Q: What does PET-OMat-S (machine-learned potential) give for CuMg in Pm-3m (+0.75% shear strain between [001] and [110])?
A: The lowest zone-center optical phonon frequency (negative if imaginary) is 231.8 cm⁻¹.

Q: What does MACE-MPA-0 (machine-learned potential) give for Ba2SrZr3O9 in No. 65?
A: The lowest zone-center optical phonon frequency (negative if imaginary) is -65.92 cm⁻¹.

Q: What does LDA give for a freestanding sheet of HfSSe (uniaxially strained by -1.6% along a shortest lattice vector)?
A: The lowest zone-center optical phonon frequency (negative if imaginary) is 51.43 cm⁻¹.

Task: estimate the PBEsol result for NaLiCl2 in No. 123.
Answer: lowest zone-center optical phonon frequency (negative if imaginary) 42.46 cm⁻¹, average electronic part of the relative permittivity 2.764, mean long-wavelength refractive index 1.663 and ne − no 0.000

Task: estimate the SevenNet-l3i5 (machine-learned potential) result for CdZnO2 in P-4m2.
Answer: lowest zone-center optical phonon frequency (negative if imaginary) 95.86 cm⁻¹

Q: What does optB86b-vdW give for LiPtIn2 in No. 225?
A: The lowest zone-center optical phonon frequency (negative if imaginary) is 107.4 cm⁻¹.

Q: What does PBE give for Sr2AlBiO6 in No. 225 (lattice fixed to that of Sr2AlTaO6)?
A: The lowest zone-center optical phonon frequency (negative if imaginary) is -171.2 cm⁻¹ and the ne − no is 0.000.

Task: estimate the MACE-MPA-0 (machine-learned potential) result for GaInY2N4 in No. 10.
Answer: lowest zone-center optical phonon frequency (negative if imaginary) -42.93 cm⁻¹

Task: estimate the PBEsol result for Lu2ZnS4 in No. 227.
Answer: lowest zone-center optical phonon frequency (negative if imaginary) 47.99 cm⁻¹

Q: What does GFN1-xTB (tight binding) give for zinc-blende gallium arsenide ([111] axis strained by +2%, remaining dimensions unchanged)?
A: The lowest zone-center optical phonon frequency (negative if imaginary) is 199.7 cm⁻¹.

Q: What does MACE-MPA-0 (machine-learned potential) give for Cr2AlSbSe6 in No. 146?
A: The lowest zone-center optical phonon frequency (negative if imaginary) is 33.59 cm⁻¹.

Q: What does PBE give for zuktamrurite (iron diphosphide)?
A: The lowest zone-center optical phonon frequency (negative if imaginary) is 209.8 cm⁻¹.

Task: estimate the SevenNet-0 (machine-learned potential) result for LaNi3B4O12 in No. 155.
Answer: lowest zone-center optical phonon frequency (negative if imaginary) 30.28 cm⁻¹

Task: estimate the PET-OMat-S (machine-learned potential) result for Ba2AgSb in Fm-3m (+2.25% shear strain between [110] and [001]).
Answer: lowest zone-center optical phonon frequency (negative if imaginary) 51.40 cm⁻¹

Q: What does PBEsol give for Al2PAs in P3m1 (+0.75% biaxial strain in the (0001) plane)?
A: The lowest zone-center optical phonon frequency (negative if imaginary) is 49.00 cm⁻¹, the average electronic part of the relative permittivity is 8.941, the mean long-wavelength refractive index is 2.990 and the ne − no is -0.017.

Task: estimate the r2SCAN result for CoNiSi4 in No. 123.
Answer: lowest zone-center optical phonon frequency (negative if imaginary) 194.5 cm⁻¹